| Formula | Space group | Method | Remark | Result |
|---|---|---|---|---|
| P42/mnm MoO2(100) on Fm-3m SrO(100), fit 2 | - | r2SCAN+rVV10 with HSE06 band edges | this method failed a lab check: a barrier's change between two metals on one substrate | Φ<sub>Bn</sub> 3.96 eV; Φ<sub>Bp</sub> 0.818 eV |
| AlGaAs<sub>2</sub>(100) (P-4m2) [zincblende (110)]/Na<sub>3</sub>AgO<sub>2</sub>(110) (Ibam) heterointerface, fit 2 | - | r2SCAN+rVV10 with HSE06 band edges | - | valence-band edge of AlGaAs<sub>2</sub> above that of Na<sub>3</sub>AgO<sub>2</sub> 0.302 eV; conduction-band edge of AlGaAs<sub>2</sub> above that of Na<sub>3</sub>AgO<sub>2</sub> -0.243 eV |
| vertical Mo<sub>0.25</sub>W<sub>0.75</sub>S<sub>2</sub>/ZrS<sub>2</sub> heterostructure of monolayers | - | r2SCAN+rVV10 | - | interface binding energy 15.8 meV Å⁻²; interlayer distance 3.30 Å; potential step due to the interface dipole -0.0715 eV |
| monolayer InSe on ZrSiSe | - | r2SCAN+rVV10 | - | ideal work of separation (unrelaxed) 0.283 J m-2; interlayer distance 3.24 Å; WF of the contact 4.87 eV; E<sub>vac</sub>(with sheet) − E<sub>vac</sub>(without sheet) 0.0155 eV |
| film of Sb<sub>3</sub>Ru on a-HfSiO<sub>4</sub> | - | r²SCAN | a learned potential made the glass | separated-electrode WF 4.47 eV; work of separation W<sub>sep</sub> without relaxation 0.169 J m-2 |
| orthorhombic Ag<sub>2</sub>SiO<sub>3</sub> | P2<sub>1</sub>2<sub>1</sub>2<sub>1</sub> | r²SCAN | - | shear modulus 19 GPa; Young's modulus E 55 GPa |
| Ta(100) (Im-3m)/Pb<sub>3</sub>O<sub>4</sub>(100) (Pbam) | - | r2SCAN+rVV10 | - | minimum interfacial distance 1.96 Å; interface dipole potential step ΔV -1.13 eV |
| AlTaO<sub>4</sub>(010) (Pbcn)/InAs(110) (F-43m) heterointerface | - | r2SCAN+rVV10 with HSE06 band edges | - | valence-band edge of AlTaO<sub>4</sub> above that of InAs -2.55 eV; conduction-band edge of AlTaO<sub>4</sub> above that of InAs 2.15 eV |
| Li(100) (Im-3m)/BiOF(001) (P4/nmm) | - | r2SCAN+rVV10 | - | minimum interfacial distance 1.73 Å; interface dipole potential step ΔV -0.710 eV |
| TiW(110) (Fd-3m) [bcc (110)]/CdZnTe<sub>2</sub>(100) (P-4m2) [zincblende (110)] | - | r2SCAN+rVV10 | this method failed a lab check: work of separation | work of separation (WoS) 2.18 J m-2 |
| Li(100) (Im-3m)/YPo(100) (Fm-3m) | - | r2SCAN+rVV10 | - | work of separation (WoS) 0.695 J m-2; minimum interfacial distance 2.85 Å; contact potential difference -0.308 eV |
| V<sub>2</sub>O<sub>5</sub>(001) (P2<sub>1</sub>/m)/CdSe(10-10) (P6<sub>3</sub>mc) heterointerface | - | r2SCAN+rVV10 with HSE06 band edges | - | valence-band edge of V<sub>2</sub>O<sub>5</sub> above that of CdSe -2.31 eV; conduction-band edge of V<sub>2</sub>O<sub>5</sub> above that of CdSe -0.933 eV |
| MnTe(11-20) (P6<sub>3</sub>/mmc)/CdS(11-20) (P6<sub>3</sub>mc), fit 2 | - | r2SCAN+rVV10 | - | work of separation (WoS) 0.782 J m-2; minimum interfacial distance 2.43 Å; interface dipole potential step ΔV 0.241 eV |
| Im-3m Li(100) on P3121 GeO2(10-11) | - | r2SCAN+rVV10 with HSE06 band edges | this method failed a lab check: a barrier's change between two metals on one substrate | Φ<sub>Bn</sub> 0.0969 eV; Φ<sub>Bp</sub> 5.34 eV |
| Dy<sub>2</sub>O<sub>2</sub>Te(102) (I4/mmm)/Ca<sub>2</sub>Si(001) (Pnma) heterointerface | - | r2SCAN+rVV10 with HSE06 band edges | 4f levels left out | valence-band edge of Dy<sub>2</sub>O<sub>2</sub>Te above that of Ca<sub>2</sub>Si -1.59 eV; conduction-band edge of Dy<sub>2</sub>O<sub>2</sub>Te above that of Ca<sub>2</sub>Si -0.595 eV |
| bilayer Bi2TeSe2 | - | r2SCAN+rVV10 | - | perpendicular interlayer spring constant per unit area (k<sub>⊥</sub>) 37.9 GPa/nm; shear-mode force constant per unit area 19.0 GPa/nm; spacing between the closest atomic planes of the two layers 2.72 Å |
| SiGe(110) (F-43m)/KLaTe<sub>2</sub>(10-14) (R-3m) | - | r2SCAN+rVV10 | - | work of separation (WoS) 0.654 J m-2; minimum interfacial distance 2.62 Å; interface dipole potential step ΔV 1.08 eV |
| CaF<sub>2</sub>(111) (Fm-3m)/Ca<sub>2</sub>AsI(0001) (R-3m) | - | r2SCAN+rVV10 | - | work of separation (WoS) 0.114 J m-2; minimum interfacial distance 3.06 Å; interface dipole potential step ΔV 0.123 eV |
| ZnGeAs<sub>2</sub>(100) (I-42d)/SrN<sub>2</sub>O<sub>6</sub>(100) (Pa-3) heterointerface, fit 2 | - | r2SCAN+rVV10 with HSE06 band edges | - | valence-band edge of ZnGeAs<sub>2</sub> above that of SrN<sub>2</sub>O<sub>6</sub> 4.79 eV; conduction-band edge of ZnGeAs<sub>2</sub> above that of SrN<sub>2</sub>O<sub>6</sub> 0.0255 eV |
| InP(100) (F-43m) covered by CoPt(001) (P4/mmm) | - | r2SCAN+rVV10 with HSE06 band edges | this method failed a lab check: a barrier's change between two metals on one substrate | Φ<sub>Bn</sub> 0.733 eV; Φ<sub>Bp</sub> 0.649 eV |
| SiO<sub>2</sub>(10-10) (P3<sub>2</sub>21) covered by NbPd<sub>3</sub>(112) (I4/mmm) | - | r2SCAN+rVV10 with HSE06 band edges | this method failed a lab check: a barrier's change between two metals on one substrate | Φ<sub>Bn</sub> 3.80 eV; Φ<sub>Bp</sub> 4.06 eV |
| tetragonal FeZn | P4/mmm | r²SCAN | the crystal is unstable | energy liberated by reaction with solid Al 1.00 eV per Al atom |
| InAlSe3 | P61 | an estimate of the branch point (r2SCAN+rVV10) | - | branch-point energy E<sub>BP</sub> above the valence-band edge 1.25 eV |
| VH<sub>2</sub>(111) (Fm-3m)/Zn<sub>2</sub>V<sub>2</sub>O<sub>7</sub>(021) (C2/m) | - | r2SCAN+rVV10 | this method failed a lab check: work of separation | work of separation (WoS) 1.02 J m-2 |